Formula	Symmetry	Case	Method	Remark	Result
trigonal YSc5N6 (yttrium scandium nitride)	P-3m1	-	optB86b-vdW	-	electronic density of states near the Fermi level (within about 0.4 eV) 0.035 states/eV per atom
Ta2W2Ge3Si5	Pm	neutral Ge vacancy (next to 2 Ge, 3 Si, 2 Ta and 3 W), 24-atom cell	r²SCAN	-	electronic density of states near the Fermi level (within about 0.4 eV) 0.358 states/eV per atom
orthorhombic HfZrTiN3 (hafnium zirconium titanium nitride)	Imm2	neutral antisite Zr on the Hf sublattice, 30 atoms per supercell	GGA-PBEsol	-	electronic density of states near the Fermi level (within about 0.4 eV) 0.387 states/eV per atom
tetragonal Pd5CdAs (palladium cadmium arsenide)	P4/mmm	-	GGA-PBEsol	-	electronic density of states near the Fermi level (within about 0.4 eV) 0.377 states/eV per atom
LiTi3S6	P-3m1	Zr substituting for Ti (site 1 of 2), 1 in 12	GFN1-xTB (tight binding)	doubtful: it relaxed to a cell whose proportions differ from the given one's by over 8%	electronic density of states near the Fermi level (within about 0.4 eV) 0.800 states/eV per atom
anti-CdI2-type Ag2O	-	Ag-site Pb, substituted fraction x = 1/18	GGA-PBEsol	-	electronic density of states near the Fermi level (within about 0.4 eV) 0.479 states/eV per atom
trigonal ordered Sn0.125Si0.375Ge0.5	P3m1	Sn-site Ga, substituted fraction x = 1/4	GGA-PBEsol	-	electronic density of states near the Fermi level (within about 0.4 eV) 0.095 states/eV per atom
hexagonal TaWS4 (tantalum tungsten sulfide)	P-6m2	Ta-site Nb, substituted fraction x = 1/4	optB88-vdW	-	electronic density of states near the Fermi level (within about 0.4 eV) 0.358 states/eV per atom
Fe3N	P6322	C substituting for N, 25% C	r²SCAN	-	electronic density of states near the Fermi level (within about 0.4 eV) 0.621 states/eV per atom; spin polarisation in the vicinity of the Fermi level -45.48 %; net spin magnetic moment per cell 28.7 μB; maximum spin magnetic moment on a single atom 2.507 μB
hexagonal ZrMoS4 (zirconium molybdenum sulfide)	P-6m2	neutral antisite Zr on the Mo sublattice, 24 atoms per supercell	GFN1-xTB (tight binding)	doubtful: it relaxed to a cell whose proportions differ from the given one's by over 8%	electronic density of states near the Fermi level (within about 0.4 eV) 0.417 states/eV per atom
MgCu2-type ZrFe2	-	Fe-site Cu, substituted fraction x = 1/16	GGA-PBEsol	-	electronic density of states near the Fermi level (within about 0.4 eV) 0.956 states/eV per atom; spin polarisation in the vicinity of the Fermi level -16.93 %; net spin magnetic moment per cell 21.11 μB; maximum spin magnetic moment on a single atom 1.775 μB
monoclinic In3Ga2Te3Se2	C2/m	-	GGA-PBE	-	electronic density of states near the Fermi level (within about 0.4 eV) 0.419 states/eV per atom
orthorhombic Cu-Al compound Cu3Al	Pmmm	-	AM05	-	electronic density of states near the Fermi level (within about 0.4 eV) 0.284 states/eV per atom
trigonal Nb2C (niobium carbide)	P-3m1	C-site N, doped with 25% nitrogen and biaxially strained by -1% in the (0001) plane	revPBE	-	electronic density of states near the Fermi level (within about 0.4 eV) 0.437 states/eV per atom
triclinic ordered Si2.5Sn0.5C2	P1	-	GGA-PBE	-	electronic density of states near the Fermi level (within about 0.4 eV) 0.090 states/eV per atom
R8 Ge	-	C on a lattice site (site 1 of 2), substituted fraction x = 1/32	GGA-PBEsol	-	electronic density of states near the Fermi level (within about 0.4 eV) 0.174 states/eV per atom